Compound	System	Functional	Remark	q$_{stable}$ (E$_F$ = E$_{VBM}$ of bixbyite In$_2$O$_3$) [e]	Charge state of lowest formation energy with E$_F$ at the CBM of In$_2$O$_3$ in the bixbyite structure [e]
O vacancy near the interface between amorphous Al$_2$O$_3$ and bixbyite In$_2$O$_3$(001), Al$_2$O$_3$ on top	located in bixbyite-type In$_2$O$_3$ at a distance of 0.0 Å from interface 1	TASK	one site in one model; shallow levels aren't counted	2	0.00